First-principles data

Cl-passivated 2×1 Si(100) surface with each dimer atom capped by a single Cl, recoil ejection of Si from the surface, kick along the outward normal to Si, 4 Si-Si bonds to the surface, 3.15 Å below the highest atom, 1.18 nm² cell at 0 K, one trajectory at 13.44 eV recoil by r²SCAN molecular dynamics → peak retarding force on the recoiling silicon atom 5.66 eV/Å, upward displacement of the Si atom at maximum force 0.72 angstrom, polar emission angle as the Si comes clear of the surface 57 °, lateral KE of the ejected Si as it comes clear 0.57 eV, kinetic energy in the slab upon escape of the silicon atom 1.98 eV, largest displacement of any substrate atom when the silicon atom breaks free of the surface 1.20 angstrom